{"formula": "Hg2MgSSe2", "sg": "Cmc21, #36", "case": "(010) slab, 10.9 Å thick", "xc": "DFT-HSE06", "γ_surf [J/m^2]": 0.26}
{"formula": "AlRh2Nb", "sg": "P4/mmm, #123", "case": "(110) slab, 8.1 Å thick", "xc": "DFT-PBEsol", "γ_surf [J/m^2]": 2.58}
{"formula": "La2STe2", "sg": "Cmc21, #36", "case": "(110) slab, 8.7 Å thick", "xc": "PBEsol+D3(BJ)", "remark": "doubtful: it includes the strain energy of another functional's geometry", "γ_surf [J/m^2]": 0.97}
{"formula": "PdLaAs", "sg": "P63/mmc, #194", "case": "(11-20) slab, 8.7 Å thick", "xc": "PET-OMAD-S (machine-learned potential)", "γ_surf [J/m^2]": 1.12}
{"formula": "MnCr2V", "sg": "F-43m, #216", "case": "(110) slab, 4.0 Å thick", "xc": "rMS-RPBEl", "remark": "doubtful: it includes the strain energy of another functional's geometry", "γ_surf [J/m^2]": 2.44}
{"formula": "AlAu5", "sg": "P-62m, #189", "case": "(10-10) slab, 8.6 Å thick", "xc": "DFT-r2SCAN", "remark": "doubtful: it includes the strain energy of another functional's geometry", "γ_surf [J/m^2]": 0.96}
{"formula": "CaAg2S2", "sg": "P-3m1", "case": "(11-20) surface, 10.3 Å film", "xc": "DFT (LDA)", "remark": "doubtful: it includes the strain energy of another functional's geometry", "γ_surf [J/m^2]": 0.78}
{"formula": "GaZn2Sc3", "sg": "P4/mmm, #123", "case": "(110) slab, 4.7 Å thick", "xc": "HSEsol", "remark": "doubtful: it includes the strain energy of another functional's geometry", "γ_surf [J/m^2]": 1.52}
{"formula": "Mo2V", "sg": "Cmcm, #63", "case": "(110) slab, 12.0 Å thick", "xc": "PET-MAD-S 1.6 (machine-learned potential)", "γ_surf [J/m^2]": 3.46}
{"formula": "AgFeKF6", "sg": "C2, #5", "case": "(100) slab, 11.8 Å thick", "xc": "PET-OMat-S (machine-learned potential)", "γ_surf [J/m^2]": 0.31}
{"formula": "In4CdAs4Se", "sg": "R3m, #160", "case": "(11-20) slab, 4.3 Å thick", "xc": "DFT (LDA)", "remark": "doubtful: it includes the strain energy of another functional's geometry", "γ_surf [J/m^2]": 0.50}
{"formula": "AgPd2Sb", "sg": "Fm-3m, #225", "case": "(110) slab, 9.1 Å thick", "xc": "PET-MAD-S 1.6 (machine-learned potential)", "γ_surf [J/m^2]": 0.82}
{"formula": "YSeO3F", "sg": "P21/c, #14", "case": "(001) slab, 3.5 Å thick", "xc": "DFT (LDA)", "remark": "doubtful: it includes the strain energy of another functional's geometry", "γ_surf [J/m^2]": 0.56}
{"formula": "MgPtPd4", "sg": "Cmmm", "case": "(010) surface, 5.8 Å film", "xc": "r²SCAN+SOC", "remark": "doubtful: it includes the strain energy of another functional's geometry", "γ_surf [J/m^2]": 1.67}
{"formula": "Sc2Ni6Si", "sg": "P-3m1", "case": "(0001) surface, 15.9 Å film", "xc": "PET-OMat-S (machine-learned potential)", "γ_surf [J/m^2]": 1.53}
{"formula": "Sc2SbS", "sg": "Pnma, #62", "case": "(001) slab, 19.6 Å thick", "xc": "vdW-DF-cx", "remark": "doubtful: it includes the strain energy of another functional's geometry", "γ_surf [J/m^2]": 1.67}